Simulation summary

Formula & System & Theory & Remark & Coverage-induced shift of the transition-state energy from its clean-surface value, both relative to the gas phase [eV] \\
\hline
reaction Co(cyclo[CCHCHCHCH])* → Co* + cyclo[CCHCHCHCH]* on Co/Si-terminated CoSi(100) precovered with 15.4 Si per nm² & in-plane cell area 1.17 nm² & RPBE//rev-vdW-DF2 & the barrier may be too high, as the path starts above the reactants' lowest state; the saddle has no imaginary mode on a rigid slab; the clean surface's value is doubtful & -0.60 \\
the reaction HF* → F* + H* on Mo(110) precovered with 10.7 F per nm² & 1.12 nm² cell & r2SCAN+rVV10//rev-vdW-DF2 & the same calculation in rev-vdW-DF2 missed its lab check on clean surfaces' barriers; the layer has a lower arrangement that the search missed; the layer rearranges into a higher form than its reference, and a lower one may exist & 0.13 \\
H2* dissociation to 2 H* on the Ir(111) surface covered with 1.2 EtCp per nm² & in-plane cell area 1.61 nm² & optB88-vdW//rev-vdW-DF2 & the same calculation in rev-vdW-DF2 missed its lab check on clean surfaces' barriers; the saddle is mainly another motion than the bond's breaking; the clean surface's cell may differ in width; the clean surface's value is doubtful & 0.04 \\
the reaction Si3H8* → SiH3SiH2SiH2* + H* on Ni/Si-terminated NiSi(111) precovered with 2.6 Si per nm² & 1.16 nm² cell & r2SCAN+rVV10//rev-vdW-DF2 & the same calculation in rev-vdW-DF2 missed its lab check on clean surfaces' barriers; it binds differently on the clean surface & 0.76 \\
reaction Rh(C2H4)2(acac)* → Rh(C2H4)2* + acac* on Rh(211) precovered with 11.2 B per nm² & 1.78 nm² cell, acac: acetylacetonate & optB88-vdW//rev-vdW-DF2 & the same calculation in rev-vdW-DF2 missed its lab check on clean surfaces' barriers; DFT didn't follow the whole path; it binds differently on the clean surface & 0.22 \\
dissociation of TiF4* into TiF3* and F* on the Si-terminated C54 TiSi2(111) surface precovered with 17.6 Ti atoms/nm² & in-plane cell area 1.36 nm² & RPBE//rev-vdW-DF2 & the saddle has no imaginary mode on a rigid slab; it binds differently on the clean surface & -3.94 \\
H transfer to the surface (Si3H8* → SiH3SiHSiH3* + H*) on the Si-terminated (112) slab of tetragonal MoSi2 with a preadsorbed O layer of 12.1 atoms nm⁻² & in-plane cell area 1.24 nm² & optB88-vdW//rev-vdW-DF2 & the same calculation in rev-vdW-DF2 missed its lab check on clean surfaces' barriers; the layer has a lower arrangement that the search missed; the surface itself rearranges; may include a further rebuilding of the surface; it binds differently on the clean surface & 0.57 \\
reaction Ru(C6H6)(chd)* → Ru(C6H6)* + chd* on Ru(0001) precovered with 1.3 chd per nm² & 1.59 nm² cell, chd: 1,3-cyclohexadiene & optB88-vdW//rev-vdW-DF2 & the same calculation in rev-vdW-DF2 missed its lab check on clean surfaces' barriers; the search may have missed a lower arrangement of the layer; the clean surface's value is doubtful; only an estimate, as no saddle converged; it binds differently on the clean surface & 2.13 \\
reaction Al(CH3CH(CH2)CH3)3* → Al(CH3CH(CH2)CH3)2* + CH3CH(CH2)CH3* on Al/Ni-terminated NiAl(110) precovered with 3.0 (Cp) per nm² & in-plane cell area 1.64 nm² & optB88-vdW//rev-vdW-DF2 & the same calculation in rev-vdW-DF2 missed its lab check on clean surfaces' barriers; the barrier may be too high, as the path starts above the reactants' lowest state; the saddle has no imaginary mode on a rigid slab; it binds differently on the clean surface & 1.52 \\
reaction HI* → H* + I* on Al-terminated θ-CuAl2(001) precovered with 13.7 O per nm² & in-plane cell area 1.46 nm² & r2SCAN+rVV10//rev-vdW-DF2 & the same calculation in rev-vdW-DF2 missed its lab check on clean surfaces' barriers; the layer has a lower arrangement that the search missed; the barrier may be far too high, as the path may not begin at the reactant's lowest pose; the saddle has no imaginary mode on a rigid slab; the surface itself rearranges; counts from the reactant's rearranged layer; the top may be too high, as its layer is in a higher form than the reactant's; may include a further rebuilding of the surface; the saddle is mainly another motion than the bond's breaking; it binds differently on the clean surface & 1.24 \\
the reaction Al(CH3)3* → Al(CH3)2* + CH3* on Al-terminated RuAl(100) precovered with 6.5 CH3 per nm² & 1.07 nm² cell & optB88-vdW//rev-vdW-DF2 & the same calculation in rev-vdW-DF2 missed its lab check on clean surfaces' barriers; the layer rearranges into a higher form than its reference, and a lower one may exist; only an estimate, as no saddle converged; it binds differently on the clean surface & 1.29 \\
reaction ScBr* → Sc* + Br* on Al/Sc-terminated Al3Sc(111) precovered with 12.1 N per nm² & in-plane cell area 1.16 nm² & optB88-vdW//rev-vdW-DF2 & the same calculation in rev-vdW-DF2 missed its lab check on clean surfaces' barriers; the layer has a lower arrangement that the search missed; the barrier may be too high, as the path starts above the reactants' lowest state; the saddle has no imaginary mode on a rigid slab; the surface itself rearranges; the layer rearranges into a higher form than its reference, and a lower one may exist; may include a further rebuilding of the surface & -2.51 \\